Formula  Space group  System  Method  Remark  Substitution energy [eV]
ordered W0.75Mo0.25S1.75Se0.25  #6  Br-for-S substitution (site 6 of 7), 1 of 28 replaced  PET-OMat-S (machine-learned potential)  doubtful: it includes the strain energy of another functional's geometry  1.35
rock-salt HfC  Fm-3m  Bi substituting for Hf, 1 in 16  r2SCAN+SOC  -  8.79